AlN (aluminum nitride), zinc in an interstitial position (Znᵢ), charge state q = 0
functional: HSE06 hybrid DFT
on-site spring constant k_min of zinc in the most compliant direction: 10.5 eV/Å²
on-site force constant of Zn along the intermediate principal axis: 12.3 eV/Å²
Zn self-force constant along the stiffest principal axis: 26.7 eV/Å²

wurtzite GaN in P63mc, interstitial Mo, net spin 2 μB at charge +4 and 3 μB at charge +3, in a metastable form at charge +4
functional: HSE06 hybrid DFT
remark: such barriers missed their lab check, and real ones can be far lower
E_b (Marcus), electron capture, q = +4: 1.29 eV
classical h⁺ capture barrier (CCD curve crossing, q_initial = +3): 0.06 eV
hole capture barrier from Marcus theory (initial charge state +3): 0.06 eV

cyclo[CH2CH2CH2CHCH] adsorbed on Al/Ir-terminated IrAl(110)
functional: detailed balance with unit sticking on rev-vdW-DF2
remark: this method missed its lab check on binding energies
log10 k_des(200 °C) in s⁻¹: 3.6
log10 k_des(300 °C) in s⁻¹: 6.0
log10 k_des(400 °C) in s⁻¹: 7.8

aqueous conversion of [Mn(HO2)(H2O)5]⁺ (octahedral, sextet, ligand bound by 1 O, protonated at O) to [Mn(H2O2)(OH)(H2O)3]⁺ (trigonal bipyramidal, sextet, ligand bound by 1 OH, protonated at O and coordinated O), balanced by liquid water; ligand, in any protonation state: peroxide
functional: LC-ωPBE-D3(BJ)/SMD//B3LYP-D4 with no outer waters
remark: not checked against measurements
ΔG⦵ at 25 °C: 9.3 kJ mol⁻¹